First-principles data

With PBEsol, we obtain for CuO (P4₂/mmc) a lowest ω_opt(Γ) (< 0 if imaginary) of 175.7 cm⁻¹.

With PBE, we obtain for SiGe (Pmm2) (+0.8% biaxial strain in the (001) plane) a lowest ω_opt(Γ) (< 0 if imaginary) of 93.25 cm⁻¹.

With MACE-MPA-0 (machine-learned potential), we obtain for CdZn3O2Te2 (P-4m2) a lowest ω_opt(Γ) (< 0 if imaginary) of 17.13 cm⁻¹.

With PBEsol, we obtain for ordered In₀.₅Ga₀.₅Sb (P3m1) ((0001)-plane biaxial strain: -1%) a lowest ω_opt(Γ) (< 0 if imaginary) of 29.43 cm⁻¹.

Calculations on Ge₃Hf₃N₈ (P6̄) with PET-OMat-S (machine-learned potential) yield a lowest ω_opt(Γ) (< 0 if imaginary) of -150.6 cm⁻¹.

With AM05, we obtain for Cu2O (Pn-3m) (+1.2% biaxial strain in the (001) plane) a lowest ω_opt(Γ) (< 0 if imaginary) of 55.47 cm⁻¹.

With MACE-MPA-0 (machine-learned potential), we obtain for Ta₂MoN₃ (P6̄2m) a lowest ω_opt(Γ) (< 0 if imaginary) of 41.51 cm⁻¹.

Calculations on h-ScN with PBEsol yield a lowest ω_opt(Γ) (< 0 if imaginary) of 240.2 cm⁻¹.

Calculations on ordered Cd₀.₅Zn₀.₅O (R3m) ((112̄0)-plane biaxial strain: -0.5%) with PBE+D4 yield a lowest ω_opt(Γ) (< 0 if imaginary) of 53.25 cm⁻¹.

With PET-OMat-S+D3(BJ) (machine-learned potential), we obtain for MgSiN2 (R3m) (+1.5% biaxial strain in the (0001) plane) a lowest ω_opt(Γ) (< 0 if imaginary) of 218.4 cm⁻¹.

With LDA, we obtain for NbNiAl₂ (I4̄m2) ((001)-plane biaxial strain: +3%) a lowest ω_opt(Γ) (< 0 if imaginary) of 120.2 cm⁻¹.

Calculations on CsKMgS2 (P-4m2) with r²SCAN yield a lowest ω_opt(Γ) (< 0 if imaginary) of 34.37 cm⁻¹.

Calculations on InFe₃O₆ (R3) with SevenNet-l3i5 (machine-learned potential) yield a lowest ω_opt(Γ) (< 0 if imaginary) of 138.9 cm⁻¹.

With GFN1-xTB (tight binding), we obtain for a sheet of Mo2SSe3 a lowest ω_opt(Γ) (< 0 if imaginary) of 92.16 cm⁻¹.

Calculations on a free-standing 2D crystal of ScInSe₃ with PBE yield a lowest ω_opt(Γ) (< 0 if imaginary) of 23.66 cm⁻¹.

Calculations on ordered Si₀.₆₂₅Ge₀.₃₇₅ (P4̄3m) (under an applied pressure of 1 GPa) with Tersoff (force field) yield a lowest ω_opt(Γ) (< 0 if imaginary) of 178.7 cm⁻¹.

Calculations on InSe (I4/mcm) with PBEsol (remark: doubtful) yield a lowest ω_opt(Γ) (< 0 if imaginary) of -50.55 cm⁻¹.

With MACE-MPA-0 (machine-learned potential), we obtain for CuS (P4₂/mmc) a lowest ω_opt(Γ) (< 0 if imaginary) of 122.5 cm⁻¹.

With PBEsol, we obtain for In3AlBi4 (P3m1) a lowest ω_opt(Γ) (< 0 if imaginary) of 18.11 cm⁻¹.

Calculations on La₂NiSiS₆ (P4/mmm) with MACE-MPA-0 (machine-learned potential) yield a lowest ω_opt(Γ) (< 0 if imaginary) of -119.8 cm⁻¹.

With PBEsol, we obtain for Ga4PAs2Sb (P3m1) a lowest ω_opt(Γ) (< 0 if imaginary) of 39.66 cm⁻¹.

With PET-OMat-S (machine-learned potential), we obtain for hexagonal TaSi₂ a lowest ω_opt(Γ) (< 0 if imaginary) of 106.1 cm⁻¹.

With PET-OMat-S (machine-learned potential), we obtain for Fe2Co5 (I4/mmm) a lowest ω_opt(Γ) (< 0 if imaginary) of 80.51 cm⁻¹.

With PBE, we obtain for HfNbC2 (P4/mmm) (+1.6% biaxial strain in the (100) plane, other dimensions held) a lowest ω_opt(Γ) (< 0 if imaginary) of 174.2 cm⁻¹.